{"formula": "am-InGaZnO₄", "case": "O atom (bonded to 2 In and 1 Zn; to 2 In, 1 Ga and 1 Zn without the defect; 3.02 Å from the defect) at an O vacancy holding one H (charge -1; as H on metal; the missing O was bonded to 1 In, 2 Ga and 1 Zn; nearest metals Ga at 2.0 Å, Zn at 2.0 Å, Ga at 2.2 Å, In at 2.4 Å and Zn at 3.3 Å)", "xc": "LAK on r2SCAN geometries", "remark": "such values missed their lab check; a learned potential made the glass; it may ionize in a larger cell; metals trap two of the electrons, and in HSE06 such forms are almost never as stable as charge +1", "electric quadrupole coupling constant C_Q of the O-17 nucleus [MHz]": 3.05}